crystal	space group	case	functional	remark	WF [eV]
NaGaSi	P63/mmc	(11-20) slab, 6.1 Å thick layer	r²SCAN+D3(BJ)	doubtful	4.16
PtNi2Ag3O6	C2/m	(010) slab, 13.5 Å thick layer	r²SCAN+rVV10	-	5.28
CaAu4Cd2	I4/mmm	(100) slab, 3.5 Å thick layer	HSE	-	4.78
CuZn2Al	Pmmn	(100) slab, 8.6 Å thick layer	GGA-PBEsol	-	4.51
Ni5Ga6	Immm	(001) slab, 11.9 Å thick layer	GAM	-	4.45
Nb6WPt	I4/mmm	(100) slab, 11.4 Å thick layer	SOGGA	-	4.41
CoSe	R-3m	sheet, 4 layers	rVV10	-	4.52
MoPd5	Cmmm	(010) slab, 5.8 Å thick layer	r²SCAN+SOC	-	4.37
FeCu2Al4	I4/mmm	(101) surface, 11.5 Å film	GGA-PBEsol	-	4.51
MoNi2	I4/mmm	(001) slab, 5.4 Å thick layer	LDA	-	4.44
TaNb2Ge6	C222	(001) slab, 13.5 Å thick layer	r²SCAN	-	4.29
Nb5Ir4Pd	P4/mmm	(101) slab, 8.4 Å thick layer	SOGGA	-	4.17
AuCu2Zn	I-4m2	(100) surface, 9.4 Å film	OFR2	-	4.50
La3In2	-	(010)-oriented slab, approx. thickness 7 Å, Ga instead of the outermost In	HSE	doubtful: this k-mesh is coarse for a metal	3.78
Mg4YCu2	R-3m	(10-11) slab, 8.1 Å thick layer	OFR2	-	3.63
Zr2CoGa	P21/m	(010) slab, 11.3 Å thick layer	GGA-PBEsol	-	3.95